- CuInP2S6-type monolayer of CuInP2Se6, uniform polarization reversal at fixed lattice, starting with the dipole pointing up, s is the path length over all atoms: r2SCAN+rVV10 (remark: not checked against measurements) electrostatic potential difference Δφ at reaction coordinate s = 0.28 Å, vacuum above minus below 0.34 V, electrostatic potential difference Δφ at reaction coordinate s = 0.55 Å, vacuum above minus below 0.28 V, electrostatic potential difference Δφ at reaction coordinate s = 0.83 Å, vacuum above minus below 0.20 V, electrostatic potential difference Δφ at reaction coordinate s = 1.09 Å, vacuum above minus below 0.10 V, electrostatic potential difference Δφ at reaction coordinate s = 1.38 Å, vacuum above minus below 0.00 V